Simulation summary

[DD-RSH-CAM with spin-orbit coupling] Tl₂Ge₂Se₅ [C2/c]: calculated excess of the smallest direct bandgap over the fundamental bandgap at the DD-RSH-CAM level = 0.14 eV
[DD-RSH-CAM with spin-orbit coupling] LaCO [C2/m]: calculated excess of the smallest direct bandgap over the fundamental bandgap at the DD-RSH-CAM level = 0.00 eV